First-principles data

At the HSE06 level, a missing Ge atom in rutile GeO2 (charge -2, spin 1, about Ci symmetry, nucleus: O with 3 Ge at 1.86 to 1.93 Å, 2.55 Å from the atom with the most spin, mean of 2 alike) shows a principal ¹⁷O hyperfine value (smallest in size) of -0.14 MHz, a principal ¹⁷O hyperfine value (middle in size) of -0.57 MHz, a principal ¹⁷O hyperfine value (largest in size) of -7.05 MHz and a core-polarization part of the isotropic ¹⁷O hyperfine coupling of 1.70 MHz.

At the r2SCAN with HSE06 band edges level, Mo in an interstitial position in c-BP (at the chemical-potential limit giving the lowest formation energy, Δμ(Mo) = -0.75 eV (elemental reference)) (remark: a lower state may be missing; an unsure finite-size correction; not checked against measurements) shows a formation energy with Fermi level at valence band top (charge +2) of 5.87 eV.

At the r2SCAN+rVV10 level, the band of the bend of OH bonded to Si (mixed with the motion of the slab's own bonds; the higher in wavenumber of 2 such; 2 modes per cell) at the reacting site before the step O-H* + SiMe3Cl → O-SiMe2Cl* + CH4 on α-cristobalite SiO2(101) with 4.9 single silanols per nm² (1.6 nm² cell) (remark: such values missed their lab check in r2SCAN+rVV10) shows a harmonic wavenumber (intensity-weighted mean) of 980 cm-1.

According to scalar-relativistic Hartree-Fock, an isolated pair of neutral Ne and Ge atoms (lowest electronic state found, relative to the separate atoms) (remark: not checked against measurements) has an interaction energy (1.6 Å apart) of 3.690 eV, an interaction energy (1.8 Å apart) of 1.856 eV, an interaction energy (2 Å apart) of 0.970 eV, an interaction energy (2.2 Å apart) of 0.512 eV, an interaction energy (2.4 Å apart) of 0.268 eV and an interaction energy (2.6 Å apart) of 0.139 eV.

At the r²SCAN level, the P self-interstitial in zinc-blende InP (F-43m) (lowest-energy configuration for each charge state) (remark: one charge would lose its carrier to a band) shows a transition level above valence band (0/-1) of 1.04 eV, a pressure coefficient of the transition level's height above the valence band (0/-1) of 1 meV/GPa and a pressure coefficient of the transition level's depth below the conduction band (0/-1) of 85 meV/GPa.

According to rev-vdW-DF2, Ti(C2H5)F3 on the γ-TiAl(110) surface terminated by Al has a longest Ti-F bond length within the adsorbate of 2.05 Å.

According to scalar-relativistic LDA, a two-atom system of uncharged Be and P in free space (lowest state found, head-on (180° c.m. scattering), c.m. energies) (remark: not checked against measurements) has a distance of closest approach (at 1000 eV) of 0.249 Å and a distance of closest approach (at 3000 eV) of 0.1323 Å.

At the r²SCAN level, F_O in amorphous In-Ga-Zn-O (In:Ga:Zn = 5:1:6) (in place of an O atom that had two Zn neighbors at 1.90 and 1.93 Å and one In neighbor at 2.09 Å) (remark: a learned potential made the glass; not checked against measurements; one site in one model; includes a lasting rearrangement of the glass) shows a reaction energy of filling the O vacancy (negative if favourable) (from ½F2, charge 0 when empty and +1 when filled, Fermi level at the conduction band minimum) of -4.97 eV and a reaction energy of filling the O vacancy (negative if favourable) (from ½F2, charge +2 when empty and +1 when filled, Fermi level at the conduction band minimum) of -4.29 eV.

According to HSE06 (partly with r2SCAN force constants) + T-matrix and Boltzmann transport, C in an interstitial position in diamond cubic Si (q = +1, 1 unpaired spin, defect density 1e20 cm⁻³, without phonon-carrier scattering) (remark: the same calculation in r2SCAN missed its lab check on dopants that give free carriers; leaves out scattering by the defect's spin or reorientation; from a small supercell, whose images affect the defect strongly) has a lattice thermal conductivity at 200 K of 116 W/(m K), a lattice thermal conductivity at 400 K of 63.6 W/(m K) and a lattice thermal conductivity at 600 K of 45.1 W/(m K).

At the optB88-vdW//rev-vdW-DF2 level, AlH(CH3)(a) → AlH(a) + CH3(a), Al3Sc(111), Al/Sc termination (remark: the same calculation in rev-vdW-DF2 missed its lab check) shows an activation barrier from the adsorbed reactant of 1.31 eV.

According to LAK on r2SCAN geometries, a Zn atom (bonded to 4 O; 3.62 Å from the defect) at interstitial H (charge -1; as H on metal; nearest metals Zn at 1.6 Å, Ga at 1.8 Å, Ga at 2.7 Å, In at 3.1 Å and Ga at 3.3 Å) in amorphous InGaZnO4 (remark: such values missed their lab check; a learned potential made the glass; usually not the lowest form at this charge) has a quadrupole coupling C_Q of ⁶⁷Zn of 27.9 MHz.

According to ωB97M-V/SMD//B3LYP-D4, the second intermediate in the aqueous cleavage of the Ge-O bond of Ge(OH)2F-OGe(OH)3 (a cluster model of GeO2) by acid hydrolysis with H3O⁺ (3 further explicit waters, etchant at 1 mol/L, associative path; at this point: adduct) has a Ge-O Wiberg bond order (bond to the leaving group) of 0.49, an intrinsic atomic orbital charge on the central Ge of 1.78 e and an intrinsic atomic orbital charge on the leaving O of -0.88 e.

At the B2GP-PLYP-D3(BJ)//ωB97X-D3(BJ) level, gaseous IrI4⁺ (singlet, cation of: iridium tetraiodide) shows an electronic energy of the triplet relative to the singlet of 0.54 eV.

According to r2SCAN-D4/SMD//B3LYP-D4, Si–O scission in Si(OH)3-OH by HF(aq) (explicit solvation by 3 further H2O, 1 mol dm⁻³ etchant, by an associative mechanism) (remark: this method missed its lab check; in ωB97M-V/SMD it lies below a neighboring minimum, so is no barrier from that side) has a Gibbs energy of the second transition state relative to the separated reactants (H transfer, 25 °C) of 20.2 kJ/mol.

At the LAK on r2SCAN geometries level, an O atom (bonded to 2 Ga and 2 Zn at 1.90 to 2.15 Å) in amorphous mixed oxide of indium, gallium and zinc in the atomic proportions 2:3:1 (pristine structure from quench run 2) (remark: such values missed their lab check; a learned potential made the glass) shows a quadrupole coupling C_Q of ¹⁷O of -2.28 MHz.

According to r2SCAN ΔSCF on r2SCAN+rVV10 geometries, a C atom (in C10H8Co; bonded to 2 C and Co, and to 2 Ru of the surface; one of 2 alike) of reacted CoCp2 (split into C10H8Co (on Ru) and 2 × H (on Ru)) on bare RuAl(110) (coverage 1.00 per nm²) (remark: its lab check passed, but had no case like this; other products may be lower) has a core-level C 1s binding energy (from the Fermi level, calibrated to one measured line) of 284.39 eV.

At the ωB97M-V//ωB97X-D3(BJ) level, the reaction WOCl4(g) + e⁻ → WCl4⁺(g) + O⁻(g) + e⁻ (remark: not checked against measurements) shows a thermochemical threshold energy at 0 K of 12.60 eV.

At the harmonic transition-state theory on r2SCAN+rVV10//rev-vdW-DF2 level, the reaction NbH2(Cp)* → NbH(Cp)* + H* on Si-terminated NbSi2(10-12) (remark: the same calculation in rev-vdW-DF2 missed its lab check on barriers) shows a log10 of the backward rate constant in s⁻¹ (300 °C, per site at unit coverages) of 9.5.

At the optB88-vdW//rev-vdW-DF2 level, the reaction MoO2(NH3)Br* → MoO2Br* + NH3* on Mo/N-terminated β-Mo2N(001) (remark: the same calculation in rev-vdW-DF2 missed its lab check) shows an activation barrier from the adsorbed reactant of 0.67 eV.

At the r²SCAN level, polar orthorhombic (Pca21) Hf0.5Zr0.5O2 ((001) film at -1% biaxial strain, one quasi-random Hf16Zr16O64 cell) (remark: not checked against measurements) shows a lattice constant a of 5.214 Å, a lattice constant b of 5.000 Å and a lattice constant c of 5.110 Å.

According to detailed balance with unit sticking on rev-vdW-DF2, the WO2F2 adsorbate on W(110) (remark: this method missed its lab check on binding energies) has a log10 of the desorption rate constant in s⁻¹ (200 °C) of -21.5, a log10 of the desorption rate constant in s⁻¹ (300 °C) of -14.7 and a log10 of the desorption rate constant in s⁻¹ (400 °C) of -9.9.

According to CCSD(T)//ωB97X-D3(BJ), the formation of VH(OH)Cl3 from VOCl3 and H2 via gas-phase addition (remark: not checked against measurements) has a reaction enthalpy at 298 K of 117.2 kJ/mol.

According to r2SCAN+rVV10, a 5-atom Al cluster on monolayer WSe2 (unreacted with the surface) (remark: this method missed its lab check; the program warned about an electronic state) has an energy of the heaped or upright form less the flat-lying form of -0.10 eV.

According to r²SCAN, an O atom (bonded to 2 Ga; 3.40 Å from the defect) at interstitial H (charge -1; as a hydroxyl; nearest metals Ga at 2.3 Å, Zn at 2.3 Å, In at 2.6 Å, Ga at 2.8 Å and Ga at 3.0 Å) in amorphous mixed oxide of indium, gallium and zinc in the atomic proportions 1:2:1 (remark: not checked against measurements; a learned potential made the glass; it may ionize in a larger cell; metals trap two of the electrons, and in HSE06 such forms are almost never as stable as charge +1; without the cell's charged background, about 0.2 eV higher per unit of positive charge; with the core hole its sign may differ) has an initial-state O 1s binding-energy shift (relative to its element's mean in the defect-free film) of -0.59 eV and an initial-state O 1s binding-energy shift (relative to the same atom without the defect) of -0.05 eV.